When MgSn2Y3 [#123] is calculated with vdW-DF2, the D(E) averaged from about 0.2 eV below to about 0.2 eV above EF is 0.735 states/eV per atom.
We ran DFT (PBEsol) on Cr3Au5 [Cmmm] (remark: not the ground state) and found that its D(E) averaged from about 0.2 eV below to about 0.2 eV above EF is 0.791 states/eV per atom, its spin polarization near the Fermi level is 44.89 % and its largest on-site spin moment is 3.577 Bohr magnetons.
We ran DFT (PBEsol) on CsCd4Bi3 [P4/mmm] (-1.2% uniaxial strain along [110]) and found that its D(E) averaged from about 0.2 eV below to about 0.2 eV above EF is 0.197 states/eV per atom, its strain energy is 0.303 meV per atom and its uniaxial stress (tension positive) is -0.196 GPa.
When CrMo2N4Ta [#164] is calculated with TM, the D(E) averaged from about 0.2 eV below to about 0.2 eV above EF is 0.466 states/eV per atom.
We ran r²SCAN+rVV10 on MnTe4Ti [#12] (under biaxial strain of -0.8% in the (100) plane) and found that its D(E) averaged from about 0.2 eV below to about 0.2 eV above EF is 0.406 states/eV per atom, its spin polarization near the Fermi level is 57.05 %, its largest on-site spin moment is 3.679 Bohr magnetons, its strain energy is 0.700 meV per atom and its half-trace of the in-plane stress tensor (compression negative) is -0.478 GPa.
We ran WC on VAl2 [I4/mmm] (remark: not the ground state) and found that its D(E) averaged from about 0.2 eV below to about 0.2 eV above EF is 0.933 states/eV per atom, its Fermi velocity averaged over the Fermi surface is 2.748 10⁵ m/s, its spin polarization near the Fermi level is 23.12 % and its largest on-site spin moment is 0.515 Bohr magnetons.
When IrTi3 [#71] is calculated with r2SCAN meta-GGA, the D(E) averaged from about 0.2 eV below to about 0.2 eV above EF is 0.984 states/eV per atom, the Fermi velocity averaged over the Fermi surface is 2.908 10⁵ m/s, the modulus of rigidity (Hill average) is 83.56 GPa, the Hill Young's modulus EH is 215.3 GPa, the ΔE (vs. Pm-3n phase) is -2.04 meV per atom and the Poisson's ratio νH in the Hill approximation is 0.288.
We ran DFT (PBEsol) on Sc2TaCo [Imm2] (+2% biaxial strain in the (010) plane, other dimensions held) and found that its D(E) averaged from about 0.2 eV below to about 0.2 eV above EF is 0.948 states/eV per atom, its Fermi velocity averaged over the Fermi surface is 2.511 10⁵ m/s, its strain energy is 10.80 meV per atom and its half-trace of the in-plane stress tensor (compression negative) is 4.676 GPa.